Computed values

When TiGeO₄ (I4₁/a, #88) is calculated with r2SCAN, the median energy of optical transitions is 6.474 eV.
When Pd₂Te (P6₃/mmc, #194) is calculated with LDA, the DOS within ~0.4 eV of EF is 0.504 states/eV per atom.
Experiment gives PdAl (phase not stated) a formation enthalpy of -180 kJ/mol. We ran HSE06 on CsCl-type PdAl and found that its enthalpy of formation is -1.05 eV/atom.
When Mg₂Ag₃In (P3̄m1, #164) is calculated with r2SCAN, the cell length a is 4.720 angstrom, the c-axis length is 5.744 angstrom, the theoretical density is 7.299 g/cm3, the average nearest-neighbor distance ⟨dNN⟩ is 2.843 angstrom and the average distance from In to its 8 nearest neighbors is 2.904 angstrom.